* MnFe$_{2}$CoNi intermetallic (No. 42): PET-OMat-S (machine-learned potential) (remark: without LO-TO splitting) highest optical phonon frequency at Γ 290 1/cm
* radium strontium oxide (RaSrO$_{4}$) (No. 12), at 12 GPa: r²SCAN mean atomic volume 15 A^3/atom